First-principles data

DFT (PBEsol) gives a neutral O interstitial in ZrPd9Sb2 (P4/mmm) (24-atom cell, from the pure elements) an E_form of -0.73 eV. WC predicts that a neutral Si vacancy (V_{Si}) in ZnSiO3 (Pnma) (40-atom supercell, referenced to the pure elements) (remark: doubtful: it includes the strain energy of another functional's geometry) has an E_form of 12.76 eV. DFT (r2SCAN) predicts that a neutral Sn vacancy (V_{Sn}) in Rh5Sn (Cmmm) (in the rhodium-rich limit, using a cell of 36 atoms) has an E_form of 2.35 eV. r2SCAN+D3(BJ)-ATM predicts that a neutral O vacancy (V_{O}) in NbOBrI2 (C2) (30-atom supercell, referenced to the pure elements) (remark: doubtful: it includes the strain energy of another functional's geometry) has an E_form of 4.93 eV. r2SCAN+D3(BJ)+SOC gives a neutral Au vacancy (V_{Au}) in TiAu2Sn (P4/mmm) (32-atom supercell, referenced to the pure elements) an E_form of 0.88 eV. DFT (r2SCAN) gives a neutral As vacancy (3-fold site) in LaAs5 (P21/m) (36-atom cell, As-rich) (remark: doubtful: a label or description may not fit the structure that was computed) an E_form of 0.58 eV. r2SCAN+rVV10 gives a neutral O vacancy (site 2 of 3) in Ni2P2O7 (C2/m) (33-atom cell, from the pure elements) (remark: not the ground state; doubtful: it includes the strain energy of another functional's geometry) an E_form of 4.84 eV. DFT (r2SCAN) gives a neutral Cd vacancy (V_{Cd}) (site 1 of 4) in Cd4Hg2S3Te3 (P1) (24-atom supercell, referenced to the pure elements) (remark: doubtful) an E_form of 2.77 eV.